First-principles data

## TiN(111), with a full layer of NH in the places of the next N, butanethiol adsorbed, 0.93 nm² cell
RPBE//r2SCAN+rVV10 results
remark: not checked against measurements
molecular adsorption energy (negative if bound): 0.34 eV

## bare Ru(0001) surface, bis(acetylacetonato)dicarbonylruthenium adsorbed, 1.57 nm² cell
rev-vdW-DF2//r2SCAN+rVV10 results
remark: this method missed its lab check on desorption; the adsorbed molecule has a nearly broken bond
molecular adsorption energy (negative if bound): -3.51 eV

## methylated a-SiO₂ representing SiOCH, with surface densities of 2.8 nm⁻² for Si-CH₃ and 1.4 nm⁻² for OH, (1,3-cyclohexadiene)(p-cymene)ruthenium adsorbed, 1.45 nm² cell
rev-vdW-DF2//r2SCAN+rVV10 results
remark: not checked against measurements; one patch of a glass that a learned potential made; the slab may have a lower form
molecular adsorption energy (negative if bound): -0.79 eV

## a-TiO₂ with a surface OH coverage of 4.1 per nm², tricarbonyl(trimethylenemethane)ruthenium adsorbed on a full inhibitor layer of trimethoxy(propyl)silane (bound by Si(nPr)(OMe)3 + H* → SiC5H13O2* + CH4O; 2.0 per nm²), 1.46 nm² cell
ωB97M-V//r2SCAN+rVV10 results
remark: not checked against measurements; one patch of a glass that a learned potential made
molecular adsorption energy (negative if bound): -0.72 eV

## bare W(110) surface, Mo(CO)6 adsorbed on a full inhibitor layer of acetylacetone (enol) (bound by Hacac → C5H7O2* + ½ H2; 2.7 per nm²), less one molecule per cell,, 1.48 nm² cell
r2SCAN+rVV10 results
remark: not checked against measurements; the adsorbed molecule has taken so much charge that it has all but reacted
molecular adsorption energy (negative if bound): -5.46 eV

## amorphous Si₃N₄ with 4.3 NH₂ and 4.3 NH per 100 Å² of surface, WCl5 adsorbed on a full inhibitor layer of acetylacetone (enol) (bound by Hacac + NH2* → C5H7O2* + NH3; 3.4 per nm²), 1.16 nm² cell
r2SCAN+rVV10 results
remark: not checked against measurements; one patch of a glass that a learned potential made; the slab has a lower form
molecular adsorption energy (negative if bound): -1.69 eV

## bare Cu(111) surface, bis(ethylcyclopentadienyl)ruthenium adsorbed on a full inhibitor layer of CF3COOH (bound by CF3COOH → C2O2F3* + ½ H2; 6.1 per nm²), less one molecule per cell,, 1.48 nm² cell
rev-vdW-DF2//r2SCAN+rVV10 results
remark: not checked against measurements; the adsorbed precursor is ionized, so this holds only at about one per cell
molecular adsorption energy (negative if bound): -0.94 eV

## amorphous Al2O3 with 7.2 OH per nm², MoOCl4 adsorbed on a full inhibitor layer of acetylacetone (enol) (bound by Hacac + OH* → C5H7O2* + H2O; 3.6 per nm²), 1.11 nm² cell
optB88-vdW//r2SCAN+rVV10 results
remark: not checked against measurements; one patch of a glass that a learned potential made; the adsorbed precursor is ionized, so this holds only at about one per cell; the slab has a lower form
molecular adsorption energy (negative if bound): -1.06 eV

## bare Mo(110) surface, butanoic acid adsorbed, 1.12 nm² cell
r2SCAN+rVV10 results
molecular adsorption energy (negative if bound): -2.06 eV